compound; case; functional; remark; integral reaction energy at this coverage, averaged from zero coverage [eV]
initially bare Ge(100), with buckled dimers (p(2×2)), after adsorbing 7.8 F per nm²; reaction F(g) → F(surface), 1.28 nm² cell; r2SCAN+rVV10; "this method missed its lab check on metals; a rebuilt layer, which a real surface needn't reach"; -4.56